{"compound": "LiRhIn2", "space_group": "Fm-3m, no. 225", "system": "r2SCAN structure", "method": "LAK", "ballistic conductance per area (across the (001) plane) [×10¹⁵ S/m²]": 0.795, "ballistic conductance per area (across the (110) plane) [×10¹⁵ S/m²]": 0.770, "ballistic conductance per area (across the (111) plane) [×10¹⁵ S/m²]": 0.801}
{"compound": "Laves phase RbBi2", "system": "r2SCAN structure", "method": "hybrid DFT (HSE06)", "remark": "without dispersion, so weakly bound layers or chains may lie too far apart", "ballistic conductance per area (across the (001) plane) [×10¹⁵ S/m²]": 0.500, "ballistic conductance per area (across the (110) plane) [×10¹⁵ S/m²]": 0.508, "ballistic conductance per area (across the (111) plane) [×10¹⁵ S/m²]": 0.455}